Simulation summary

Within PET-MAD, barium rhodium antimonide (BaRh<sub>4</sub>Sb<sub>12</sub>) (#204) (temperature: 1200) is found to have a mean linear thermal expansion from 300 K to 1200 K in dynamics under a universal potential of 10.0 10⁻⁶/K and a largest less least expansion among the cell's axes, from 300 K to 1200 K, in dynamics under a universal potential of 0.0 10⁻⁶/K.